Formula  Case  Functional  Remark  Only stable charge [e]
rhombohedral GeTe  Mn_Ge  DD-RSH-CAM  this method missed its lab check  0.00